Simulation summary

Q: What does DFT (LDA) give for KB2SbO6 [R-3]?
A: The mean electron mass is 0.83 m_e.

Q: What does DFT (r2SCAN) give for Rb2LaSbTe3S [Pm] (remark: doubtful)?
A: The mean electron mass is 0.33 m_e.

Task: estimate the r²SCAN+D3(BJ) result for N2S7 [P-1].
Answer: mean electron mass 1.69 m_e

Q: What does DFT (PBEsol) give for Zn4S2SeTe [P3m1] (remark: doubtful: the gap is so narrow that the bands may be inverted)?
A: The mean electron mass is 0.12 m_e.

Task: estimate the DFT (PBEsol) result for ordered In0.125Al0.875As0.875P0.125 [Cm] ((100) biaxial strain, ε∥ = +3%, ε⊥ = 0).
Answer: mean electron mass 0.08 m_e

Task: estimate the mTASK result for BaTa2S6 [C2/m].
Answer: mean electron mass 0.75 m_e

Q: What does DFT (r2SCAN) give for Ta2SnO6 [C2/m] (under biaxial strain of -1.6% in the (001) plane)?
A: The mean electron mass is 0.96 m_e.

Q: What does DFT (PBEsol) give for MgBi2O6 [P-31m]?
A: The mean electron mass is 0.16 m_e.

Q: What does DFT (PBEsol) give for LiCd2InSe4 [I-42m] (+1.5% biaxial strain in the (001) plane)?
A: The mean electron mass is 0.13 m_e.

Task: estimate the DFT (r2SCAN) result for BaMgAg2V2O8 [P-3].
Answer: mean electron mass 3.55 m_e

Q: What does DFT (r2SCAN) give for BaSc2B2O7 [Cmcm]?
A: The mean electron mass is 1.07 m_e.

Q: What does SG4 give for C4H12F4O2Te2Ge2 [P-1] (at p = 4.5 GPa)?
A: The mean electron mass is 0.70 m_e.

Q: What does DFT (LDA) give for C3I3N3 [R-3c] (at p = 3 GPa)?
A: The mean electron mass is 0.65 m_e.

Q: What does DFT (PBEsol) give for CaMn2NbO6 [P1]?
A: The mean electron mass is 2.29 m_e.

Task: estimate the rev-vdW-DF2 result for WMo2S2Se4 [P3m1].
Answer: mean electron mass 0.43 m_e

Q: What does hybrid DFT (HSE06) give for AgFeBr2I2 [C2] (remark: doubtful)?
A: The mean electron mass is 5.04 m_e.

Q: What does DFT (r2SCAN) give for ScTaO4 [P21] (+1.5% shear strain between [100] and [010]) (remark: doubtful: the cell may not be fully relaxed)?
A: The mean electron mass is 2.23 m_e.

Q: What does PBEsol+D3(BJ) give for Ca2ZnO3 [P-3m1]?
A: The mean electron mass is 0.38 m_e.

Task: estimate the TASK result for AlNF [C2/m].
Answer: mean electron mass 0.36 m_e

Q: What does SCC-DFTB+LJ (tight binding) give for C7H8S [P2_1] (under biaxial strain of +3.6% in the (010) plane) (remark: doubtful)?
A: The mean electron mass is 7.48 m_e.

Task: estimate the MS1 result for Mg2AgAuS4 [Cmmm].
Answer: mean electron mass 0.41 m_e

Task: estimate the DFT (r2SCAN) result for CdBH5 [C2/c] (under biaxial strain of -1% in the (001) plane).
Answer: mean electron mass 0.59 m_e

Q: What does TPSS give for CsAgO2 [Pmmm]?
A: The mean electron mass is 0.95 m_e.

Q: What does hybrid DFT (HSE06) give for ZnPtF6 [P-31c]?
A: The mean electron mass is 1.39 m_e.

Task: estimate the r²SCAN+rVV10+SOC result for C6F4I2 [P21/c].
Answer: mean electron mass 0.75 m_e

Q: What does hybrid DFT (HSE06) give for Zr3Pt2NiGe3 [P3m1] (under biaxial strain of +0.5% in the (11-20) plane) (remark: doubtful)?
A: The mean electron mass is 0.90 m_e.

Task: estimate the MVS result for Zr2PtS4Se2 [Cm] (remark: doubtful).
Answer: mean electron mass 0.70 m_e

Q: What does DFT (PBEsol) give for Hf2NbVO8F2 [Cm] (remark: doubtful)?
A: The mean electron mass is 1.62 m_e.

Task: estimate the DFT (r2SCAN) result for ordered Ge0.6Sn0.4Se0.2Te0.8 [Cm].
Answer: mean electron mass 0.18 m_e

Task: estimate the DFT (PBEsol) result for ordered In0.4Al0.6P [R3m] (under biaxial strain of -0.75% in the (10-10) plane).
Answer: mean electron mass 0.36 m_e

Q: What does r²SCAN+rVV10 give for KLiMnCl6 [P312] (remark: doubtful)?
A: The mean electron mass is 5.94 m_e.

Q: What does DFT (r2SCAN) give for Pb2Ga2O5 [Immm]?
A: The mean electron mass is 0.89 m_e.